compound & space group & system & method & remark & result \\
\hline
hydrogenated amorphous SiCN with 21 atomic percent hydrogen (simulated as Si$_{46}$N$_{32}$C$_{26}$H$_{28}$) & - & reaction Si-H + H2 → Si-H + H2 of one molecule with one Si-H bond, minimum encountered when sampling such bonds & r2SCAN on r2SCAN+rVV10 geometries & the same calculation in r2SCAN+rVV10 missed its lab check on reaction energies; the glass is a bond-switching model; this glass's gap and easiest reactions may be those of defects; an exchange, so it measures only a rearrangement of the glass & E$_{products}$ − E$_{reactants}$ (free molecule and empty glass as reactants, byproduct removed to the gas phase) 0.00 eV \\
gaseous RhO(C2H4)2(acac) & - & acac: acetylacetonate & PBE0-D3(BJ)//ωB97X-D3(BJ) & the singlet is spin-contaminated, so the true gap may be twice this & singlet–triplet gap (E$_S$ − E$_T$) 32.1 kJ mol⁻¹ \\
amorphous In-Zn-O with In:Zn = 1:2 & - & Zn atom (bonded to 3 O; to 4 O without the defect; 3.00 Å from the defect) at an O vacancy (charge +2; the missing O was bonded to 2 In and 2 Zn; nearest metals Zn at 2.3 Å, Zn at 2.3 Å, In at 2.7 Å, In at 3.0 Å and Zn at 3.0 Å) & DFT-r2SCAN & not checked against measurements; a learned potential made the glass; without the cell's charged background, about 0.2 eV higher per unit of positive charge; with the core hole its sign may differ & initial-state Zn 1s core-level binding energy shift relative to the Zn average in the defect-free film 0.70 eV; Zn 1s binding energy shift without final-state effects, relative to the same atom in the absence of the defect 0.51 eV \\
amorphous In-Ga oxide (In:Ga = 1:1) & - & O atom (neighbours Ga at 1.89 Å (which has 5 O), Ga at 1.89 Å (4 O), In at 2.10 Å (5 O)), defect-free, quenched sample 6, 1 eV broadening, energy scale calibrated to ZnO's measured peak & LAK with a full core hole on r2SCAN geometries & not checked against measurements; a learned potential made the glass & O K-edge absorption cross section at the 1st of 2 peaks 1.03 Mb; O K-edge absorption cross section at the 2nd of 2 peaks 0.87 Mb \\
C & Fd-3m & N-N pair (NC–NC), D$_{3d}$ configuration in charge state 0 & HSE06 at r2SCAN's lattice & - & N–C separation averaged over 3 neighbouring C atoms around the defect's other N atom 1.443 Å; ⟨d(N–C)⟩ over 3 C neighbors of one of the defect's two N atoms 1.443 Å \\
WSi$_2$ & I4/mmm & V_W-V_Si divacancy & RPBE + transition-state theory with r2SCAN vibrations & the same calculation in r2SCAN missed its lab check on diffusion in compounds; a lower path may exist; uses lower magnetic states in which it wasn't relaxed & log₁₀(D$_d$ / cm² s⁻¹) of the defect itself at 300 °C, perpendicular to the c axis -33.9 \\
C-type Y$_2$O$_3$ & - & H-O pair (H$_{\mathrm{i}}$–O$_{\mathrm{i}}$), q = +1, point group C1 & RPBE at r2SCAN's lattice & the structure may be metastable in r2SCAN & bond length r(H–O) in the defect centre 0.996 Å; H···O distance from the defect H atom to the nearest acceptor it points toward 1.869 Å; bond length r(O–O) in the defect center 1.492 Å \\
Co & Fm-3m & interstitial C paired with interstitial O, 108-site cell, pair distance 2.58 Å, 2 common host neighbours, C and O with 6 and 6 Co neighbours respectively, moments antiparallel & DFT-r2SCAN & - & local magnetic moment on C 0.16 μB; local magnetic moment on O 0.19 μB \\
bare TaC(100) & - & etch step HF(g) → F (on 1 Ta) + H (on 1 C) (HF breaking its H-F bond), 1.29 nm² cell & rev-vdW-DF2//r2SCAN+rVV10 & not checked against measurements & activation energy from the adsorbed state 0.06 eV; TS energy relative to separated reactants -0.37 eV; reverse activation energy 0.82 eV \\
W$_2$C & P-31m & Cr in solid solution, Δμ$_i$ ≤ 0 and vacancy E$_f$ ≥ 0 as the only bounds on the rich limits, no limits from other compounds & optB86b-vdW on r2SCAN geometries & the same calculation in r2SCAN missed its lab check & Q (V_W mechanism, equilibrium, W-rich, from the most stable site) 3.99 eV; equilibrium E$_a$ for W-vacancy-assisted diffusion from the ground-state site, C-rich 3.91 eV \\
bare Mo(110) & - & band of the C-H stretch of CH3 bonded to In and Mo (the higher in wavenumber of 2 such; one mode per cell) at the reacting site after the step InMe3 → InMe2* + Me*, 1.1 nm² cell & rev-vdW-DF2 & the product may have lower forms & avg. bond length (stretching bonds) 1.102 Å \\
wz-AlN:Ga,La with 12.5% Ga and 12.5% La as percentages of all cation sites & - & σ = 0, Al$_{36}$Ga$_6$La$_6$N$_{48}$ SQS (one configuration), homogeneous P reversal, wurtzite → h-BN-like → inverted wurtzite & r2SCAN+rVV10 & - & mean distance moved by the anions relative to the cations 1.220 Å; effective charge of an anion over its travel -2.97 e \\